* Ta3NbN4O4 (Cm, No. 8): WC (remark: doubtful: it includes the strain energy of another functional's geometry) E_mix (ref. TaNO and NbNO, both C2/m) 3.457 meV atom⁻¹